DFT results

An O atom (bonded to 2 In and 2 Ga; 2.82 Å from the defect) at interstitial H (charge -1; as a hydroxyl; nearest metals In at 2.6 Å, In at 2.7 Å, Ga at 2.8 Å, In at 2.8 Å and In at 3.0 Å) in amorphous phase of InGaZnO4 (270 K/ps quench) was studied in LAK on r²SCAN geometries (remark: such values missed their lab check; a learned potential made the glass; metals trap two of the electrons, and in HSE06 such forms are almost never as stable as charge +1; includes a lasting rearrangement of the glass), where its ¹⁷O quadrupole coupling constant (C_Q) equals 4.41 MHz.